First-principles data

[RPBE on rescaled r2SCAN geometries] NbN in P-6m2, diffusion of interstitial F (remark: not checked against measurements): diffusion barrier along [001] without ZPE correction = 2.74 eV, diffusion barrier along [001] with r2SCAN zero-point correction = 2.70 eV